Compound & System & Functional & Remark & Height of the middle anion above the metals' mean at s = 1.9 Å [Å] & Height of the middle anion above the metals' mean at s = 2.31 Å [Å] & Height of the middle anion above the metals' mean at s = 2.56 Å [Å] \\
\hline
α-In$_2$Se$_3$ monolayer & at +1% biaxial strain, uniform polarization reversal at fixed lattice, starting with the fourfold metal below and sixfold above, s is the path length over all atoms & r2SCAN+rVV10 & not checked against measurements & 0.15 & 0.06 & 0.00 \\